Simulation summary

We ran r2SCAN with semicore states on a Zn atom (bonded to 4 O at 1.90 to 2.10 Å) in amorphous In-Ga-Zn-O (In:Ga:Zn = 1:3:2) (defect-free, quenched sample 6) (remark: such values missed their lab check; a learned potential made the glass) and found that its nuclear quadrupole coupling constant C_Q of ⁶⁷Zn is 25.1 MHz.
When bismuth incorporated on the indium sublattice in ordered In₀.₇₅Al₀.₂₅As (space group P4̄3m, cubic) (an ordered alloy) is calculated with DD-RSH-CAM, the highest thermodynamically stable charge state is 2 e and the lower limit of the stable charge states is 0.00 e.